formula; functional; remark; result
vertical WSTe/MoTeS heterostructure of monolayers; r2SCAN+rVV10; unreliable, as it has next to no gap; "Eb 18.90 meV/Å²; van der Waals gap 3.603 Å; interfacial dipole -0.554 eV"
Pd(111) on KMgF3(110); r2SCAN+rVV10 with HSE06 band edges; -; n-type SBH 4.12 eV
tetragonal BaTiO3(100) on top of CuInTe2(001); r2SCAN+rVV10; -; shortest nearest-neighbor distance across the interface 2.17 Å
GaN/Nb2Zr2O9 interface; dielectric-dependent PBE0; a learned potential made the glass; calculated insulator band gap 5.342 eV